Calculated properties

| crystal | case | theory | shortest adsorbate-surface F(ads)···Ti(surf) contact (non-bonded) [Å] | largest Si-F bond length change upon adsorption [Å] |
|---|---|---|---|---|
| SiF₄ adsorbate on a fluorinated anatase TiO₂(101) slab with 5.2 nm⁻² terminal F and 5.2 nm⁻² bridging F | coverage 0.86 per nm², intact | r2SCAN+rVV10 | 3.54 | 0.006 |